Within r2SCAN+rVV10, magnesium- and hafnium-codoped wurtzite AlN, with 16.7% and 16.7% of cation sites occupied, respectively ((0001) film, biaxial strain ε = -3%, one quasi-random cation arrangement in an Al32Mg8Hf8N48 cell) is found to have an average QTAIM atomic charge of Al of 2.50 e, an average QTAIM atomic charge of Mg of 1.69 e, an average QTAIM atomic charge of Hf of 2.30 e and an average QTAIM atomic charge of N of -2.33 e.
HfO2 with the monoclinic P21/c structure and dual cation substitution by Al (6.25%) and Nb (6.25%) (lattice-matched to the polar phase's (001) plane under 0% biaxial strain, own minimum-energy orientation, cation disorder from a single Hf28Al2Nb2O64 SQS) was studied in r2SCAN+rVV10, where its average QTAIM atomic charge of Al equals 2.60 e, its average QTAIM atomic charge of Hf equals 2.72 e, its average QTAIM atomic charge of Nb equals 2.88 e and its average QTAIM atomic charge of O equals -1.36 e.
Within r2SCAN+rVV10, Al0.67Sc0.33N in the flat-layer P6_3/mmc-type hexagonal structure (planarity imposed), 4.17% of cation sites occupied by Y (unstressed, disorder represented by a single Al30Sc16Y2N48 quasirandom cell) is found to have an average QTAIM atomic charge of Al of 2.51 e, an average QTAIM atomic charge of Sc of 1.88 e, an average QTAIM atomic charge of Y of 1.95 e and an average QTAIM atomic charge of N of -2.27 e.
Within r2SCAN+rVV10, h-BN-like AlN with 18.8% Hf and 6.25% compensating vacancies on the cation sublattice, constrained to be planar (unstressed, disorder represented by a single Al36Hf9N48 quasirandom cell) is found to have an average QTAIM atomic charge of Al of 2.52 e, an average QTAIM atomic charge of Hf of 2.37 e and an average QTAIM atomic charge of N of -2.33 e.